Calculated properties

Crystal & Case & Method & Remark & Formation energy, charge state 0 [eV] \\
\hline
substitutional gallium (Ga_Al) near the interface in an amorphous Al$_2$O$_3$-on-InGa$_3$Zn$_2$O$_8$ stack, both layers amorphous & 1.8 Å into the amorphous Al2O3 from interface 1, at a site bonded to 4 O, Fermi level at the VBM of amorphous InGa3Zn2O8, against α-Ga and fcc Al & HISS & one site in one model; a hybrid's energy for a metal is a doubtful reference; not checked against measurements & 2.91 \\